Task: estimate the RPBE + harmonic transition-state theory on rescaled r2SCAN geometries and vibrations result for interstitial helium (He_i) diffusion in titanium monoaluminide [No. 123] (in the slowest direction, within the (001) plane) (remark: not checked against measurements; run without spin, though r2SCAN would give the crystal moments; most of the impurity would be trapped at vacancies, so a measured diffusivity would be lower).
Answer: log10 of the diffusivity in m²/s (100 °C) -9.9, log10 of the diffusivity in m²/s (400 °C) -8.4, log10 of the diffusivity in m²/s (800 °C) -7.7, activation energy of diffusion (Arrhenius slope at 400 °C) 0.25 eV and log10 of the diffusion prefactor D0 in m²/s (400 °C) -6.5